Simulation summary

Task: estimate the DFT-r2SCAN result for Sc4NS2 in Cmmm.
Answer: mean Bader basin volume (Sc) 14.0 Å³, mean Bader basin volume (N) 16.3 Å³ and mean Bader basin volume (S) 26.1 Å³

Q: What does DFT-HSE06 give for TcI4 in P2/c?
A: The computed least direct gap is 1.45 eV.

Task: estimate the DFT-r2SCAN result for AuSb2P in Cm.
Answer: resistivity times mean free path along worst axis 17.0 ×10⁻¹⁶ Ω m²

Task: estimate the DFT-r2SCAN result for SrPd3Si2 in Imma.
Answer: absorption of a small sphere in water (400 to 700 nm) 21 μm²/μm³ and absorption of a small sphere in water (700 to 1350 nm) 9.3 μm²/μm³